With r²SCAN+rVV10, we obtain for the etch step (*O)2SiF2 + H(g) → (*O)SiHF2 + *O• (H• breaking the Si-O back bond, from the Si side; once the site has reacted with 1 HF) on hydroxylated α-cristobalite SiO₂(101) surface with a single-silanol density of 4.9 OH/nm² (in-plane supercell area: 1.63 nm2) a Si-H separation at the saddle point (bond formed in the reaction) of 1.51 Å, an interatomic Si-O distance in the activated complex (bond cleaved by the reaction) of 1.86 Å and an ω_imag at the TS, lower bound on its absolute value of 456 cm⁻¹.